Crystal; Symmetry; Theory; Remark; Formation energy [eV per atom]
TaCr2N; Cmmm; MS1; -; -0.18
TiMoC; P31m; r²SCAN; -; -0.59
SrFe2SiP; I4mm; r²SCAN; -; -0.46
Hg2MgTe3; Imm2; mBEEF; -; -0.51
B3Al2As4Sb; R3m; TM; -; 0.08
ordered Mg0.75Cd0.25O; P-43m; MS2; doubtful: it includes the strain energy of another functional's geometry; -2.20
Cu2GeSSe2; Imm2; PET-MAD-S 1.6 (machine-learned potential); -; -0.32
ordered Hg0.25Zn0.75S0.5Se0.5; Pm; rSCAN; doubtful: it includes the strain energy of another functional's geometry; -0.72
CsCaBN2; I-4m2; PET-MAD-S 1.6 (machine-learned potential); -; -0.61
Ca3SeTe2; P-3m1; GGA-PBEsol; -; -1.77
ScZr2; I4/mmm; HSE; doubtful: it includes the strain energy of another functional's geometry; 0.09
La5NaS8; I-4; r²SCAN; -; -2.44